Simulation summary

compound  symmetry  system  theory  remark  result
Mn2CoAl  F-43m  Cd(Al), 1-in-8 replacement  GGA-PBEsol  doubtful  substitution energy 2.82 eV
Sr2TeH2  I4/mmm  (100) surface, 8.2 Å film  optB88-vdW  -  ionization potential (IP) 2.19 eV
TiVCSi  Pmm2  neutral Vac(V) (12-fold site), 32 atoms per supercell  r²SCAN  -  maximum atomic displacement in the host lattice 0.297 Å
ZrCoC  P-62m  neutral V(C) (9-fold site), relative to the pure elements, supercell of 27 atoms  r2SCAN+rVV10  doubtful: it includes the strain energy of another functional's geometry  formation energy E_f 2.18 eV